Computed values

[LDA on r2SCAN+rVV10 geometries] a free-standing (001) film of 6 cation layers cut from polar orthorhombic (Pca21) Hf0.5Zr0.5O2, polar axis c, Hf and Zr in alternate planes, with 1 × (O replaced by NH) on each face per 26 Å² cell, faces named by its polarization as cut (remark: not checked against measurements; the film left that phase as it relaxed, and what it became depends on the search; rough, as the bare film leaves this phase): E_sub per O replaced by NH (referenced to the clean slab, NH₃ consumed, H₂O formed, negative if favored) = 0.791 eV
[HSE06 on r2SCAN+rVV10 geometries] unsupported 2-cation-layer (100) slab cleaved from ferroelectric o-HfO₂ (Pca21), P ∥ c, 2 × (O → 2 F) per face, 25 Å² cell (remark: not checked against measurements; rough, as the bare film leaves this phase): E_sub per substitution of 2 F for one O on the pristine slab, using HF and producing H₂O (negative when energetically favoured) = -1.872 eV
[one-shot HSE06 on r2SCAN+rVV10 orbitals and geometries] unsupported 6-cation-layer (001) slab cleaved from ferroelectric o-ZrO₂ (Pca21), P ∥ c, F⁻(ads) on the P+ face and H⁺(ads) on the P− face, 1 of each per 27 Å² cell (remark: not checked against measurements; rough, as the bare film leaves this phase): HF adsorption energy per pair of charges placed on the faces, relative to the clean slab (negative if exothermic) = -1.264 eV